Computed values

Li3Zn (Fm-3m)
functional: PBEsol
remark: doubtful
B0: 28 GPa

Mn6FeNi7 (P4/mmm)
functional: PBE
enthalpy of formation: -0.03 eV/atom

WBC (P-6m2)
functional: PET-OMat-S (machine-learned potential)
enthalpy of formation: 0.62 eV/atom

Hf2TiS6 (P-3m1)
functional: HSE06
calculated electronic band gap: 1.01 eV

HfTi₃Si₄ (Pmmm, no. 47), +1.5% (010) biaxial strain
functional: SevenNet-l3i5 (machine-learned potential)
energy difference ΔE with respect to the unstrained lattice: 2.584 meV per atom
average in-plane normal stress (+ tensile, − compressive): 1.625 GPa

CV₂ (P3̄m1, no. 164)
functional: PBEsol
C13: 111.1 GPa
C33: 468.8 GPa
C44: 48.13 GPa
polarization-averaged intraband plasma energy: 2.485 eV
ħω_p,ab: 2.439 eV
Drude plasma energy ħω_p along the c axis: 2.573 eV

Nb₄AsP₃ (Fdd2, no. 43)
functional: PBEsol
density: 7.028 g/cm³
mean nearest-neighbour distance: 2.525 Å
a: 6.674 Å
lattice constant b: 6.726 Å
c-axis lattice parameter: 22.72 Å

HfSi (Cmmm, no. 65)
functional: PBE
density of electronic states g(E) within roughly 0.4 eV on either side of the Fermi level: 0.506 states/eV per atom
ΔE (vs. Pnma phase): 359.0 meV per atom